r²SCAN gives electron self-trapping in BiGaIr2S6 (P2_1/m) (remark: no self-trapped carrier was found) an E_trap of 0.00 eV.